In4AlP3As2 [I-4m2] | MACE-MPA-0 (machine-learned potential) | formation energy: -0.28 eV per atom